First-principles data

When a Ga atom (bonded to 4 O at 1.80 to 1.87 Å) in non-crystalline InGaZnO4 formed by cooling at 270 kelvin per picosecond (defect-free, quenched sample 4) is calculated with LAK on r²SCAN geometries (remark: such values missed their lab check; a learned potential made the glass), the ⁷¹Ga C_Q is -11.6 MHz.
We ran LAK on r²SCAN geometries on a Ga atom (bonded to 5 O; to 4 O without the defect; 1.83 Å from the defect) at an O vacancy (charge +2; the missing O was bonded to 3 Ga; nearest metals Ga at 1.8 Å, Ga at 2.1 Å, Ga at 2.3 Å, In at 2.8 Å and Ga at 3.3 Å) in a-InGaZnO (In:Ga:Zn = 1:4:1) (remark: such values missed their lab check; a learned potential made the glass; includes a lasting rearrangement of the glass) and found that its ⁷¹Ga C_Q is -13.0 MHz.
When a Ga atom (bonded to 4 O; 2.90 Å from the defect) at interstitial H (charge +1; as a hydroxyl; nearest metals In at 2.6 Å, In at 2.7 Å, In at 2.7 Å, Ga at 2.9 Å and In at 3.0 Å) in amorphous In-Ga-Zn oxide (In:Ga:Zn = 10:1:1) is calculated with HSE06 on r²SCAN geometries (remark: such values missed their lab check; a learned potential made the glass; the sign means little, as η is near 1), the ⁷¹Ga C_Q is 15.3 MHz.
When a Ga atom (bonded to 5 O at 1.87 to 2.03 Å) in amorphous In-Ga-Zn oxide (In:Ga:Zn = 1:2:1) (defect-free, quenched sample 1) is calculated with LAK on r²SCAN geometries (remark: such values missed their lab check; a learned potential made the glass), the ⁷¹Ga C_Q is 9.0 MHz.
When a Ga atom (bonded to 5 O; 2.29 Å from the defect) at interstitial H (charge -1; as a hydroxyl; nearest metals Ga at 2.3 Å, Zn at 2.4 Å, Zn at 2.5 Å, Zn at 2.5 Å and In at 3.1 Å) in a-InGaZnO (In:Ga:Zn = 1:1:2) is calculated with LAK on r²SCAN geometries (remark: such values missed their lab check; a learned potential made the glass; it may ionize in a larger cell; metals trap two of the electrons, and in HSE06 such forms are almost never as stable as charge +1; the sign means little, as η is near 1), the ⁷¹Ga C_Q is -14.7 MHz.
When a Ga atom (neighbours O at 1.84, 1.89, 2.03 and 2.13 Å; H at 1.62 Å; nearest metal Zn at 2.83 Å; 1.62 Å from the defect) at an O vacancy holding one H (charge +1; as H on metal; the missing O was bonded to 3 Ga and 1 Zn; nearest metals Ga at 1.8 Å, Ga at 2.2 Å, Ga at 2.3 Å, Zn at 2.3 Å and Ga at 2.9 Å) in amorphous In-Ga-Zn oxide (In:Ga:Zn = 1:3:2) is calculated with DFT-r2SCAN (remark: such values missed their lab check; a learned potential made the glass; the sign means little, as η is near 1), the ⁷¹Ga C_Q is 20.9 MHz and the η_Q is 0.94.
We ran DFT-r2SCAN on a Ga atom (bonded to 4 O; 3.23 Å from the defect) at an O vacancy (charge 0; the missing O was bonded to 1 Ga and 3 Zn; nearest metals Zn at 2.1 Å, Zn at 2.1 Å, Zn at 2.5 Å, Ga at 2.6 Å and Ga at 3.1 Å) in amorphous In-Ga-Zn oxide (In:Ga:Zn = 1:3:6) (remark: such values missed their lab check; a learned potential made the glass) and found that its ⁷¹Ga C_Q is 14.4 MHz and its η_Q is 0.32.
We ran DFT-r2SCAN on a Ga atom (with a share of the trapped electrons; neighbours O at 1.92, 1.94 and 1.97 Å; nearest metal Ga at 2.87 Å; 1.43 Å from the defect) at an O vacancy (charge 0; the missing O was bonded to 4 Ga; nearest metals Ga at 1.4 Å, Ga at 2.0 Å, Ga at 2.1 Å, Ga at 2.2 Å and Ga at 3.4 Å) in Ga2O3 in the amorphous phase (remark: such values missed their lab check; a learned potential made the glass) and found that its ⁷¹Ga C_Q is -26.7 MHz and its η_Q is 0.56.
When a Ga atom (bonded to 4 O at 1.82 to 1.88 Å) in amorphous In-Ga-Zn oxide (In:Ga:Zn = 2:1:1) (defect-free, quenched sample 7) is calculated with r²SCAN with semicore states (remark: such values missed their lab check; a learned potential made the glass), the ⁷¹Ga C_Q is 11.9 MHz.
We ran HSE06 on r²SCAN geometries on a Ga atom (bonded to 4 O; 2.50 Å from the defect) at interstitial H (charge -1; as H on metal; nearest metals Zn at 1.8 Å, In at 1.8 Å, Ga at 2.5 Å, Ga at 3.1 Å and In at 3.2 Å) in amorphous In-Ga-Zn oxide (In:Ga:Zn = 2:2:1) (remark: such values missed their lab check; a learned potential made the glass; usually not the lowest form at this charge) and found that its ⁷¹Ga C_Q is -13.9 MHz.
We ran LAK on r²SCAN geometries on a Ga atom (bonded to 4 O; 3.73 Å from the defect) at interstitial H (charge +1; as a hydroxyl; nearest metals Zn at 2.2 Å, Zn at 2.3 Å, In at 2.7 Å, In at 2.7 Å and In at 2.8 Å) in a-InGaZnO (In:Ga:Zn = 4:1:1) (remark: such values missed their lab check; a learned potential made the glass; includes a lasting rearrangement of the glass) and found that its ⁷¹Ga C_Q is -15.5 MHz.
When a Ga atom (bonded to 5 O at 1.83 to 2.18 Å) in non-crystalline Ga-Zn oxide of metal composition Ga:Zn = 5:1 (defect-free, quenched sample 1) is calculated with r²SCAN with semicore states (remark: such values missed their lab check; a learned potential made the glass), the ⁷¹Ga C_Q is 24.9 MHz.
When a Ga atom (bonded to 4 O; 3.49 Å from the defect) at interstitial H (charge +1; as a hydroxyl; nearest metals In at 2.6 Å, In at 2.7 Å, Zn at 2.9 Å, In at 3.2 Å and In at 3.3 Å) in a-InGaZnO (In:Ga:Zn = 4:2:3) is calculated with DFT-r2SCAN (remark: such values missed their lab check; a learned potential made the glass), the ⁷¹Ga C_Q is 16.5 MHz and the η_Q is 0.30.
When a Ga atom (with a share of the trapped electrons; neighbours O at 1.82, 1.86 and 1.90 Å; nearest metal In at 2.60 Å; 4.5 Å from the defect) at interstitial H (charge -1; as a hydroxyl; nearest metals Ga at 2.5 Å, In at 2.6 Å, In at 2.8 Å, In at 2.9 Å and In at 3.0 Å) in non-crystalline In-Ga oxide of metal composition In:Ga = 1:1 is calculated with HSE06 on r²SCAN geometries (remark: such values missed their lab check; a learned potential made the glass; metals trap two of the electrons, and in HSE06 such forms are almost never as stable as charge +1; includes a lasting rearrangement of the glass), the ⁷¹Ga C_Q is 12.4 MHz and the η_Q is 0.49.
When a Ga atom (bonded to 4 O; 3.72 Å from the defect) at an O vacancy holding one H (charge +1; as H on metal; the missing O was bonded to 2 In, 1 Ga and 1 Zn; nearest metals In at 2.1 Å, In at 2.3 Å, Ga at 2.3 Å, Zn at 3.0 Å and Zn at 3.4 Å) in amorphous In-Ga-Zn oxide (In:Ga:Zn = 2:1:3) is calculated with DFT-r2SCAN (remark: such values missed their lab check; a learned potential made the glass), the ⁷¹Ga C_Q is -19.5 MHz and the η_Q is 0.20.
When a Ga atom (bonded to 4 O at 1.80 to 1.89 Å) (the higher in coupling of 2 such) in non-crystalline In-Ga oxide of metal composition In:Ga = 2:1 (defect-free, quenched sample 1) is calculated with r²SCAN with semicore states (remark: such values missed their lab check; a learned potential made the glass), the ⁷¹Ga C_Q is 20.9 MHz.
We ran DFT-r2SCAN on a Ga atom (neighbours O at 1.84, 1.85, 1.86 and 1.88 Å; nearest metal Ga at 2.87 Å; 2.15 Å from the defect) at an O vacancy (charge +2; the missing O was bonded to 4 Ga; nearest metals Ga at 2.1 Å, Ga at 2.1 Å, Ga at 2.1 Å, Ga at 2.2 Å and Ga at 3.3 Å) in non-crystalline In-Ga oxide of metal composition In:Ga = 1:2 (remark: such values missed their lab check; a learned potential made the glass; the sign means little, as η is near 1) and found that its ⁷¹Ga C_Q is -20.1 MHz and its η_Q is 0.93.
When a Ga atom (bonded to 4 O; 3.76 Å from the defect) at interstitial H (charge -1; as H on metal; nearest metals Ga at 1.6 Å, In at 2.2 Å, Ga at 3.0 Å, Zn at 3.0 Å and Ga at 3.3 Å) in a-InGaZnO (In:Ga:Zn = 2:3:1) is calculated with HSE06 on r²SCAN geometries (remark: such values missed their lab check; a learned potential made the glass; usually not the lowest form at this charge; includes a lasting rearrangement of the glass), the ⁷¹Ga C_Q is -13.0 MHz.
We ran LAK on r²SCAN geometries on a Ga atom (bonded to 4 O; 3.19 Å from the defect) at an O vacancy (charge +2; the missing O was bonded to 1 In, 1 Ga and 2 Zn; nearest metals Zn at 2.0 Å, Zn at 2.3 Å, In at 2.6 Å, Ga at 2.9 Å and Ga at 3.2 Å) in a-InGaZnO (In:Ga:Zn = 5:1:3) (remark: such values missed their lab check; a learned potential made the glass; includes a lasting rearrangement of the glass) and found that its ⁷¹Ga C_Q is 10.1 MHz.
We ran LAK on r²SCAN geometries on a Ga atom (bonded to 4 O at 1.81 to 1.89 Å) in a-InGaZnO (In:Ga:Zn = 3:1:2) (defect-free, quenched sample 6) (remark: such values missed their lab check; a learned potential made the glass) and found that its ⁷¹Ga C_Q is -16.3 MHz.